Compound & Symmetry & Theory & Result \\
\hline
C15H18N2O4 & P-1 & r2SCAN+rVV10 & electrons per atom (filled shells, C 2p) 2.7; band centre from the valence band top (filled shells, C 2p) -5.81 eV; electrons per atom (filled shells, H 1s) 0.7; band centre from the valence band top (filled shells, H 1s) -5.87 eV; electrons per atom (filled shells, O 2p) 4.1; band centre from the valence band top (filled shells, O 2p) -5.38 eV \\
Ti2Mo & I4/mmm & DFT (r2SCAN) & electrons per atom (filled shells, Ti 3d) 2.8; band centre from the Fermi level (filled shells, Ti 3d) -1.38 eV; electrons per atom (filled shells, Mo 4d) 5.6; band centre from the Fermi level (filled shells, Mo 4d) -1.77 eV \\
ZrGe2O6 & P-31m & DFT (r2SCAN) & electrons per atom (filled shells, Zr 4d) 1.6; band centre from the valence band top (filled shells, Zr 4d) -3.22 eV; electrons per atom (filled shells, Ge 4s) 0.6; band centre from the valence band top (filled shells, Ge 4s) -7.35 eV; electrons per atom (filled shells, Ge 4p) 0.9; band centre from the valence band top (filled shells, Ge 4p) -4.38 eV \\
ScNi4Au & F-43m & DFT (r2SCAN) & electrons per atom (filled shells, Sc 3d) 2.0; band centre from the Fermi level (filled shells, Sc 3d) -2.39 eV; electrons per atom (filled shells, Ni 3d) 8.9; band centre from the Fermi level (filled shells, Ni 3d) -1.73 eV; electrons per atom (filled shells, Au 5d) 9.6; band centre from the Fermi level (filled shells, Au 5d) -4.84 eV \\